Task: estimate the r²SCAN result for an In atom (neighbours O at 2.07, 2.10, 2.13, 2.20, 2.28 and 2.62 Å; nearest metal Zn at 3.02 Å; 5.27 Å from the defect) at an O vacancy (charge +1; the missing O was bonded to 1 In, 1 Ga and 1 Zn; nearest metals Zn at 1.9 Å, Ga at 2.0 Å, In at 2.6 Å, Ga at 2.6 Å and In at 2.9 Å) in amorphous form of InGaZnO₄ (remark: a learned potential made the glass; it may ionize in a larger cell; this form is never the stable one in HSE06).
Answer: l = 0 component of the spin population in the atom's PAW augmentation sphere 0.005 electrons, l = 1 projected spin population in the atom's PAW augmentation sphere 0.002 electrons and net spin of d character in the atom's projector augmented-wave sphere 0.001 electrons

Q: What does ωB97M-V//ωB97X-D3(BJ) give for gaseous GaMe(SiMe3)⁻ (anion of: methyl(trimethylsilyl)gallium)?
A: The ground-state multiplicity is 1.

Q: What does r2SCAN+rVV10 give for GaN in the rock-salt (B1) structure with O replacing 6.25% of the anions and 2.08% of the cation sites left vacant for charge compensation (fully relaxed Ga₄₇N₄₅O₃ supercell)?
A: The cell volume divided by the number of cation sites is 18.65 Å^3.

Q: What does CCSD(T)//ωB97X-D3(BJ) give for the gas-phase dissociative electron attachment e⁻ + TeCl(SMe) → Te(SMe)⁻ + Cl (remark: not checked against measurements)?
A: The thermochemical onset at 0 K is 0.61 eV.

Q: What does PW6B95-D3(BJ)//ωB97X-D3(BJ) give for the reaction of HfI₄ with CH₃OH to form Hf(CH₃O)I₃ and HI in the gas phase (remark: the same calculation in ωB97M-V missed its lab check on activation energies)?
A: The enthalpy of activation at 298 K (singlet pathway, from separated reactants) is 4.7 kJ mol⁻¹.

Q: What does r²SCAN give for the Σ13 (31-40) twin boundary in WC-type WC?
A: The distance from the center of the largest interstitial hole to the nearest nucleus is 2.01 Å.

Task: estimate the rev-vdW-DF2//r2SCAN+rVV10 result for MoO2Cl2 adsorbed on a full inhibitor layer of 3-hexyne (bound by hexyne + H* → C6H11*; 2.7 per nm²), less one molecule per cell, on amorphous TiO2 with 4.1 OH per nm² (1.46 nm² cell) (remark: not checked against measurements; includes a rearrangement of the surface; one patch of a glass that a learned potential made).
Answer: molecular E_ads, negative for exothermic adsorption -0.73 eV

Q: What does PBEsol on r2SCAN+rVV10 geometries give for a substrate-free HfO₂ film 5 cation layers thick, cut parallel to the (1̄11) plane of the monoclinic P21/c crystal (HCl adsorbed on both faces, 1 per 44 Å² on each) (remark: not checked against measurements)?
A: The surface energy γ (mean of both faces, relative to the crystal and free HCl at 0 K) is 0.48 J/m², the E_form from bulk monoclinic P21/c and free molecular HCl at 0 K is 130.3 meV per cation and the average adsorption energy E_ads per HCl molecule, referenced to the clean slab (negative if favourable) is -1.901 eV.

Task: estimate the LAK on r2SCAN geometries result for an O atom (bonded to 2 Ga and 1 Zn; 3.72 Å from the defect) at interstitial H (charge -1; as a hydroxyl; nearest metals Ga at 2.4 Å, Zn at 2.6 Å, In at 3.0 Å, Ga at 3.1 Å and Zn at 3.3 Å) in amorphous oxide with a metal composition of In:Ga:Zn = 1:3:2 (remark: such values missed their lab check; a learned potential made the glass; metals trap two of the electrons, and in HSE06 such forms are almost never as stable as charge +1; includes a lasting rearrangement of the glass).
Answer: NQCC C_Q for ¹⁷O 3.82 MHz

Q: What does harmonic transition-state theory on rev-vdW-DF2 give for the reaction H2O* → OH* + H* on Ir(111) precovered with 5.8 O per nm² (1.03 nm² cell) (remark: this method missed its lab check on clean surfaces' barriers)?
A: The 200 °C forward rate constant, log10(k/s⁻¹) is 2.9, the 300 °C forward rate constant, log10(k/s⁻¹) is 4.6, the 400 °C forward rate constant, log10(k/s⁻¹) is 5.7 and the log10 of the backward rate constant in site⁻¹ s⁻¹ at 300 °C and unit coverages is 7.6.

Q: What does r2SCAN-D4//ωB97X-D3(BJ) give for the prereaction complex for the addition MoO₂Br₂(g) + CH₃OH(g) → MoO(CH₃O)(OH)Br₂(g) (singlet state) (remark: not checked against measurements)?
A: The enthalpy at 298 K with respect to the infinitely separated reactants is -41.6 kJ mol⁻¹.

Q: What does r2SCAN-D4//ωB97X-D3(BJ) give for the S-loss channel forming HfS⁻ in DEA to gaseous HfS₂ (remark: not checked against measurements)?
A: The thermochemical onset at 0 K is 3.57 eV.

Task: estimate the B2GP-PLYP-D3(BJ)//ωB97X-D3(BJ) result for the gas-phase dissociative electron attachment e⁻ + Cr(OH)2 → Cr(OH) + OH⁻ (remark: not checked against measurements).
Answer: thermochemical onset at 0 K 2.45 eV

Q: What does r2SCAN+rVV10 give for polar orthorhombic (Pca21) ZrO2 with Al on 3.12% of the cation sites, Y on 3.12% of the cation sites and compensating vacancies on 1.56% of the O sites (stress-free, one quasi-random Zr30AlYO63 cell, lowest unconstrained path found for polarization reversal in 32 formula units)?
A: The saddle-point volume per cation site is 34.10 Å^3 and the calculated band gap (at the transition state) is 4.35 eV.

Q: What does DD-PBE0 on HSE06 geometries give for a Zn substitutional next to an interstitial Fe atom (Zn_Si–Feᵢ) in c-Si (charge -1, spin 3/2, about C3v symmetry, nucleus: Si with 4 Si at 2.35 to 2.39 Å and 1 Fe at 2.80 Å, 2.8 Å from the atom with the most spin, mean of 3 alike) (remark: the isotropic part lacks core polarization)?
A: The ²⁹Si a_iso is -7.44 MHz and the silicon-29 dipolar hyperfine coupling constant (A∥ − A_iso)/2 is 0.79 MHz.

Task: estimate the PBE0-D3(BJ)/SMD//B3LYP-D4 with no outer waters result for CH₄N₂O binding to [Ni(H₂O)₆]²⁺ in water (giving [Ni(CH₄N₂O)(H₂O)₅]²⁺ + H₂O) (ligand, in any protonation state: urea) (remark: the same calculation in ωB97M-V/SMD missed its lab check; the method's mean absolute error on like measurements is 8.8 log units).
Answer: log10 of the stability constant at 25 °C 1.5

Q: What does r2SCAN+rVV10//rev-vdW-DF2 give for D022 Al₃Ti?
A: The formation energy per atom is -0.44 eV atom⁻¹.
Experimentally, it has a formation enthalpy of -142.3 kJ/mol (γ).

Task: estimate the rev-vdW-DF2 result for the band of the bend of OH bonded to Si (mixed with the antisymmetric Si-O stretch of O bonded to two Si; the 2nd highest in wavenumber of 3 such; one mode per cell) at the reacting site before the step O-H* + O-SiMe2(NMe2)* → (O)2SiMe2* + HNMe2 (earlier: SiMe2(NMe2)2 binds at O-H and loses NMe2 as HNMe2) on amorphous SiO₂ slab bearing 4.1 OH per square nanometer of surface (A_cell = 1.5 nm²) (remark: not checked against measurements; one small patch, and a learned potential made the glass).
Answer: surface-normal component of the infrared intensity per cell 52 km/mol

Task: estimate the r2SCAN+rVV10 result for the reaction N-H* + Hf(NEtMe)4 → N-Hf(NEtMe)3* + HNEtMe (Hf(NEtMe)4 = tetrakis(ethylmethylamido)hafnium) on amorphous Si₃N₄ film surface with NH₂ and NH site densities of 4.3 and 4.3 nm⁻², respectively (slab cell with a surface area of 2.33 nm²) (remark: its edge-sharing tetrahedra may be unusually reactive; one patch of a glass that a learned potential made; the slab has a lower form).
Answer: interatomic distance across the newly formed Hf–N bond in the relaxed product 2.04 Å

Task: estimate the HSE06 result for an O substitutional (OC) in C (Fd3̄m).
Answer: d_min(O–C), q = +2 1.63 Å, O dopant offset from the lattice site at q = +2 0.02 Å, d_min(O–C), q = +1 1.53 Å, O dopant offset from the lattice site at q = +1 0.26 Å, d_min(O–C), q = 0 1.42 Å and O dopant offset from the lattice site at q = 0 0.33 Å

Task: estimate the r2SCAN + transition-state theory result for oxygen vacancy in amorphous In–Ga–Zn–O (In:Ga:Zn = 1:1:2) (S7 (162-atom structural model)) (remark: a learned potential made the glass; not checked against measurements; corrected for the glass's own relaxation).
Answer: E_a of defect diffusion in charge state +2, 100–400 °C 1.33 eV and log10 of the Arrhenius prefactor of the diffusivity in cm²/s for charge +2 between 100 and 400 °C -2.4

Q: What does r2SCAN+rVV10//rev-vdW-DF2 give for cyclo[CCH₂CH₂CHCHCHCH₂CH](ads) on IrAl(110), Al/Ir-terminated (remark: the same calculation in rev-vdW-DF2 missed its lab check)?
A: The ΔE_f [CH₄(g)/H₂(g) reference] is 8.02 eV.

Q: What does r2SCAN on HSE06 geometries give for a vacancy of Al next to a vacancy of O in θ-Al2O3 (C2/m) (charge -2, spin 1/2, on the Al site with 4 O at a mean 1.77 Å and the O site with 3 Al at a mean 1.83 Å, about Cs symmetry, nucleus: O with 4 Al at 1.81 to 2.02 Å, 1.99 Å from the atom with the most spin)?
A: The nuclear quadrupole coupling constant of ¹⁷O is -1.35 MHz and the site spin magnetisation (Voronoi-cell integration) is 0.067 electrons.

Q: What does PBEsol ΔSCF on r2SCAN geometries give for F on O's site next to interstitial F in bixbyite In2O3 (Ia-3) (charge 0, atom: In with 5 O at 2.14 to 2.25 Å and 2 F at 2.17 to 2.20 Å, 2.2 Å from the defect) (remark: such values missed their lab check, which had only other elements)?
A: The In 3d core-level shift relative to the same site in the perfect crystal is 0.10 eV and the In 3d XPS chemical shift vs. the mean of all indium sites in the defect-free crystal is 0.11 eV.

Task: estimate the ωB97M-V/SMD//B3LYP-D4 result for Si-H bond oxidation by HO₂⁻ in water (Si cluster model SiH₂(SiH₃)-H) (extra explicit H2O: 3, etchant: 1 mol/L, reaction type: multistep oxidation) (remark: this method missed its lab check; the change with temperature is unreliable).
Answer: largest free energy barrier at 80 °C measured from the reactants or any preceding minimum 93.5 kJ mol⁻¹ and log10 of the reaction rate per bond in 1/s from the Eyring equation at 80 °C with 1 M etchant -1.0

Task: estimate the harmonic transition-state theory on r2SCAN+rVV10//rev-vdW-DF2 result for the reaction Al(C2H5)2(acac)* → Al(C2H5)(acac)* + C2H5* on Al/Sc-terminated Al3Sc(111) (acac: acetylacetonate) (remark: the same calculation in rev-vdW-DF2 missed its lab check on barriers).
Answer: 200 °C forward rate constant, log10(k/s⁻¹) 1.0, 300 °C forward rate constant, log10(k/s⁻¹) 3.1, 400 °C forward rate constant, log10(k/s⁻¹) 4.6, log10 of the backward rate constant in site⁻¹ s⁻¹ at 300 °C and unit coverages 0.9 and reactive sticking coefficient at 300 °C (log10) -3.3

Task: estimate the rev-vdW-DF2 result for a single In_Si defect in the first atomic layer of Co/Si-terminated CoSi(100).
Answer: vertical position of In above the clean surface's outermost atoms 0.64 Å, shift of In from its lattice site 0.64 Å, distance between In and the closest Co atom 2.55 Å, distance between In and the closest Si atom 2.89 Å, In Bader charge 0.35 e and maximum host-atom displacement 0.13 Å

Task: estimate the harmonic transition-state theory on rev-vdW-DF2 result for the splitting of surface-bound Si₂Cl₆ into 2 surface-bound SiCl₃ fragments on silicon-terminated Mo₃Si(110) (remark: this method missed its lab check on barriers; only an estimate, as no saddle converged).
Answer: 200 °C forward rate constant, log10(k/s⁻¹) 12.7, 300 °C forward rate constant, log10(k/s⁻¹) 12.8, 400 °C forward rate constant, log10(k/s⁻¹) 12.9, log10 of the backward rate constant in site⁻¹ s⁻¹ at 300 °C and unit coverages -5.2 and reactive sticking coefficient at 300 °C (log10) -0.1

Task: estimate the r²SCAN result for W (Im-3m) (in shear on (123) along [-1-11], other stresses relaxed).
Answer: d(W–W) (most elongated W–W bond, shear strain γ = 17.5%) 3.456 Å, d(W–W) (most elongated W–W bond, shear strain γ = 19.2%) 3.488 Å and d(W–W) (most elongated W–W bond, shear strain γ = 21%) 3.521 Å

Q: What does ωB97M-V//ωB97X-D3(BJ) give for gaseous TiH3Cl (name: chlorotrihydridotitanium) (remark: not checked against measurements)?
A: The vertical ionization energy is 11.52 eV, the adiabatic ionization energy (rearranged cation) is 7.72 eV, the electron affinity (vertical) is 1.66 eV, the AEA is 2.11 eV and the vertical detachment energy (VDE) of the anion is 2.41 eV.

Q: What does r2SCAN-D4//ωB97X-D3(BJ) give for gaseous MoOCl⁻ (triplet, anion of: chlorooxomolybdenum) (remark: the singlet is spin-contaminated, so the true gap is probably about twice this; a ground state's spin is unsure)?
A: The electronic energy of the singlet state with respect to the triplet state is 0.16 eV.

Task: estimate the r2SCAN+rVV10 result for the reaction O-Zr(C5H5)(NMe2)2* + H2O → O-Zr(C5H5)(NMe2)(OH)* + HNMe2 (co-reactant's ligand exchange; following O-H* + ZrCp(NMe2)3 → O-Zr(C5H5)(NMe2)2* + HNMe2; the grafted Zr is bonded to two O of the surface) on hydroxylated m-ZrO₂(1̄11) with 4.5 bridging OH groups per nm² (lateral cell area of 1.33 nm²).
Answer: d(H–N) at the TS (bond formed) 1.48 Å, d(Zr–O) at the TS (bond formed) 2.26 Å, TS bond length of the O–H bond that is cleaved 1.07 Å, TS bond length of the shorter of the two Zr–N bonds that are cleaved 2.38 Å, TS bond length of the longer of the two Zr–N bonds that are cleaved 2.98 Å and lower bound on the TS imaginary frequency 231 1/cm